First-principles data

manganese distannide [I4/mcm], +2.4% biaxial strain in the (110) plane, other dimensions held by mBEEF -> magnetic moment 1.21 μB per atom
UPt₂Sn [P6₃/mmc], +1.6% biaxial strain in the (0001) plane by BEEF-vdW -> magnetic moment 0.58 μB per atom
KOsOCl₄ [C2/m] by rev-vdW-DF2 -> magnetic moment 0.13 μB per atom
ZnMnO₃ [Cmcm] by vdW-DF2 -> magnetic moment 0.60 μB per atom
CoSeS [Pmn2₁], spins ferromagnetic by optB86b-vdW -> magnetic moment 0.08 μB per atom
MnCo₂Ni₉ [P4/mmm], at 4 GPa by AM05 -> magnetic moment 1.01 μB per atom
PtCoNi [P3m1] by r2SCAN+rVV10 -> magnetic moment 0.98 μB per atom
VNbO₄ [P2₁/m], +4.5% shear strain between [001] and [100] by SCAN -> magnetic moment 0.33 μB per atom
manganese(II) perrhenate [P3̄m1], +0.5% biaxial strain in the (0001) plane by r2SCAN+rVV10 (remark: not the ground state) -> magnetic moment 0.45 μB per atom
Fe3Pd [Pmmn] by AM05 -> magnetic moment 2.15 μB per atom
CrRh₄NiAl₂ [P4/mmm], on the lattice of CrRh4NiGa2 by DFT (r2SCAN) -> magnetic moment 0.64 μB per atom
Zr₄Cr₂IrRh [P4/mmm], on the lattice of Nb4Cr2IrRh by DFT (LDA) -> magnetic moment 0.00 μB per atom